DFT results

[r2SCAN] Ni3Pb2Se2 shandite: unscreened intraband plasma energy = 2.33 eV, minimum unscreened plasma energy over polarizations = 2.07 eV, energy of the lowest-lying plasmon = 15.11 eV, total solar absorptance of an opaque surface = 49 %, T_vis of a 10 nm film = 24 %, width of the hyperbolic frequency range = 0.00 eV
[r2SCAN] monoclinic Zr4Rh [No. 9]: unscreened intraband plasma energy = 2.52 eV, minimum unscreened plasma energy over polarizations = 2.13 eV, energy of the lowest-lying plasmon = 15.06 eV, plasmonic figure of merit −ε′/ε″ at 633 nm = 0.24, total solar absorptance of an opaque surface = 37 %, T_vis of a 10 nm film = 19 %
[r²SCAN+rVV10] AgBi2 [C2/m]: unscreened intraband plasma energy = 7.91 eV, minimum unscreened plasma energy over polarizations = 7.14 eV, energy of the lowest-lying plasmon = 11.32 eV, plasmonic figure of merit −ε′/ε″ at 633 nm = 1.1, total solar absorptance of an opaque surface = 24 %, T_vis of a 10 nm film = 23 %
[r2SCAN] CrRh4Ir [Cmmm]: unscreened intraband plasma energy = 6.76 eV, minimum unscreened plasma energy over polarizations = 5.95 eV, energy of the lowest-lying plasmon = 9.32 eV, plasmonic figure of merit −ε′/ε″ at 633 nm = 0.56, total solar absorptance of an opaque surface = 24 %, T_vis of a 10 nm film = 10 %
[r2SCAN] CaAg4As2 [R-3m]: unscreened intraband plasma energy = 1.69 eV, energy of the lowest-lying plasmon = 11.99 eV, total solar absorptance of an opaque surface = 56 %, T_vis of a 10 nm film = 22 %, width of the hyperbolic frequency range = 0.00 eV, interband ε2 averaged over 800–2500 nm = 6.9
[r2SCAN] D022 zirconium trialuminide [No. 139]: unscreened intraband plasma energy = 4.74 eV, minimum unscreened plasma energy over polarizations = 4.51 eV, energy of the lowest-lying plasmon = 16.31 eV, total solar absorptance of an opaque surface = 48 %, T_vis of a 10 nm film = 19 %, width of the hyperbolic frequency range = 0.00 eV
[r2SCAN] hexagonal Ti9W4Co [No. 194]: unscreened intraband plasma energy = 2.01 eV, minimum unscreened plasma energy over polarizations = 1.63 eV, energy of the lowest-lying plasmon = 19.89 eV, total solar absorptance of an opaque surface = 39 %, T_vis of a 10 nm film = 17 %, width of the hyperbolic frequency range = 0.00 eV
[r2SCAN] LaPd2Sn2 [C2/m]: unscreened intraband plasma energy = 4.96 eV, minimum unscreened plasma energy over polarizations = 4.65 eV, energy of the lowest-lying plasmon = 12.51 eV, plasmonic figure of merit −ε′/ε″ at 633 nm = 0.20, total solar absorptance of an opaque surface = 44 %, T_vis of a 10 nm film = 43 %